Calculated properties

At the PET-OMat-S (machine-learned potential) level, In2ScTe2S2 in Cm, No. 8 shows a shear modulus (VRH average) of 12.43 GPa, an E_Hill of 31.60 GPa, an ω_max(Γ) of the simulation cell of 273.1 cm^-1, an excess enthalpy over a mechanical mixture of C2/m Sc3Te2S2 and C2/m In3Te2S2 of 17.66 meV per atom, a Hill-averaged Poisson ratio of 0.271 and a longitudinal sound velocity vl (polycrystalline) of 2.819 km s⁻¹.

At the LDA level, PbSrCl4 in P4/mmm, No. 123 shows a shear modulus (VRH average) of 15.39 GPa, an E_Hill of 41.65 GPa, an elastic stiffness coefficient c11 of 66.72 GPa, an elastic stiffness coefficient c12 of 45.24 GPa and an elastic stiffness coefficient c13 of 29.78 GPa.

At the PBEsol level, Ga3AlAs2Bi2 in P3m1 shows a shear modulus (VRH average) of 25.20 GPa, an E_Hill of 65.12 GPa, an elastic stiffness coefficient c11 of 86.15 GPa, an elastic stiffness coefficient c12 of 37.89 GPa, an elastic stiffness coefficient c13 of 29.15 GPa and an elastic stiffness coefficient c33 of 105.7 GPa.

At the MACE-MPA-0 (machine-learned potential) level, GaRbGeBrCl5 in P1, No. 1 shows a shear modulus (VRH average) of 5.27 GPa, an E_Hill of 13.95 GPa, an ω_max(Γ) of the simulation cell of 280.2 cm^-1, a Hill-averaged Poisson ratio of 0.324, a longitudinal sound velocity vl (polycrystalline) of 2.727 km s⁻¹ and a shear sound speed (polycrystalline) of 1.393 km s⁻¹.

At the PET-OMat-S (machine-learned potential) level, Al4CdSb4S in R3m, No. 160 shows a shear modulus (VRH average) of 25.43 GPa, an E_Hill of 64.87 GPa, an elastic stiffness coefficient c11 of 86.22 GPa, an elastic stiffness coefficient c12 of 30.31 GPa, an elastic stiffness coefficient c13 of 26.39 GPa and an elastic stiffness coefficient c33 of 95.01 GPa.

At the SevenNet-l3i5 (machine-learned potential) level, GaSbO4 (gallium antimonate) in C2/m, No. 12 shows a shear modulus (VRH average) of 52.09 GPa, an E_Hill of 139.9 GPa, a Hill-averaged Poisson ratio of 0.343, a longitudinal sound velocity vl (polycrystalline) of 6.300 km s⁻¹, a shear sound speed (polycrystalline) of 3.082 km s⁻¹ and a ΘD (elastic) of 439.6 K.

According to PBEsol, Ca3Sr5N4Se in Cm, No. 8 has a shear modulus (VRH average) of 17.34 GPa, an E_Hill of 46.03 GPa, an ω_max(Γ) of the simulation cell of 445.8 cm^-1, a Hill-averaged Poisson ratio of 0.327, a longitudinal sound velocity vl (polycrystalline) of 4.353 km s⁻¹ and a shear sound speed (polycrystalline) of 2.206 km s⁻¹.

At the SevenNet-0 (machine-learned potential) level, GaInLa2 in Fm-3m, No. 225 shows a shear modulus (VRH average) of 6.19 GPa, an E_Hill of 17.81 GPa, an elastic stiffness coefficient c11 of 52.95 GPa, an elastic stiffness coefficient c12 of 46.99 GPa, an elastic stiffness coefficient c44 of 10.04 GPa and a Hill-averaged Poisson ratio of 0.439.

At the MACE-MPA-0 (machine-learned potential) level, CoYF6 in R-3, No. 148 shows a shear modulus (VRH average) of 13.42 GPa, an E_Hill of 22.98 GPa, an elastic stiffness coefficient c11 of 30.34 GPa, an elastic stiffness coefficient c12 of -20.48 GPa, an elastic stiffness coefficient c13 of 0.42 GPa and an elastic stiffness coefficient c33 of 44.95 GPa.

According to PBEsol, LiBa2O2Br in R-3m, No. 166 has a shear modulus (VRH average) of 14.26 GPa, an E_Hill of 38.71 GPa, an elastic stiffness coefficient c11 of 70.51 GPa, an elastic stiffness coefficient c12 of 35.19 GPa and an elastic stiffness coefficient c13 of 30.72 GPa.

According to SevenNet-0 (machine-learned potential), In4AgCd3Sr4 in Pm, No. 6 has a shear modulus (VRH average) of 11.04 GPa, an E_Hill of 29.82 GPa, an ω_max(Γ) of the simulation cell of 110.8 cm^-1, an excess enthalpy over a mechanical mixture of Imm2 SrAgIn and Imm2 SrCdIn of -3.528 meV per atom, a Hill-averaged Poisson ratio of 0.350 and a longitudinal sound velocity vl (polycrystalline) of 2.854 km s⁻¹.

According to MACE-MPA-0 (machine-learned potential), Nb2Li2Se3S in P3m1, No. 156 has a shear modulus (VRH average) of 46.17 GPa, an E_Hill of 113.1 GPa, an elastic stiffness coefficient c11 of 166.1 GPa, an elastic stiffness coefficient c12 of 51.36 GPa, an elastic stiffness coefficient c13 of 29.33 GPa and an elastic stiffness coefficient c33 of 95.18 GPa.

According to MACE-MPA-0 (machine-learned potential), CuHfP2 in P4/nmm has a shear modulus (VRH average) of 63.03 GPa, an E_Hill of 161.8 GPa, an elastic stiffness coefficient c11 of 210.7 GPa, an elastic stiffness coefficient c12 of 104.8 GPa, an elastic stiffness coefficient c13 of 73.95 GPa and an elastic stiffness coefficient c33 of 198.1 GPa.

At the PET-OMAD-S (machine-learned potential) level, Ru6TiTa in P4/mmm, No. 123 shows a shear modulus (VRH average) of 108.2 GPa, an E_Hill of 286.3 GPa, an elastic stiffness coefficient c11 of 365.9 GPa, an elastic stiffness coefficient c12 of 219.8 GPa, an elastic stiffness coefficient c13 of 221.5 GPa and an elastic stiffness coefficient c33 of 358.1 GPa.

At the PET-OMat-S (machine-learned potential) level, Co2NbSi3 in P-4m2 shows a shear modulus (VRH average) of 49.00 GPa, an E_Hill of 133.9 GPa, an elastic stiffness coefficient c11 of 269.8 GPa, an elastic stiffness coefficient c12 of 107.9 GPa, an elastic stiffness coefficient c13 of 121.7 GPa and an elastic stiffness coefficient c33 of 261.2 GPa.

According to PET-OMat-S (machine-learned potential), Ni2AlFe3 in P3m1, No. 156 has a shear modulus (VRH average) of 95.37 GPa, an E_Hill of 222.8 GPa, an elastic stiffness coefficient c11 of 251.9 GPa, an elastic stiffness coefficient c12 of 69.59 GPa, an elastic stiffness coefficient c13 of 20.71 GPa and an elastic stiffness coefficient c33 of 282.4 GPa.